Calculated properties

At the DFT-PBEsol level, the (11-20) face of Li2F (P-3m1) (5.8 Å film) shows a calculated bandgap of 0.00 eV. At the MACE-MPA-0 (machine-learned potential) level, the (10-10) face of wurtzite BeO (4.7 Å film) shows a surface energy σ of 0.76 J/m^2. According to DFT-r2SCAN, RuB2-type OsB2 has a N(E) within ~0.4 eV of EF of 0.202 states/eV per atom. According to PET-OMAD-S (machine-learned potential), the (001) face of HfMo2Si6 (C222) (13.0 Å film) has a surface energy σ of 2.01 J/m^2.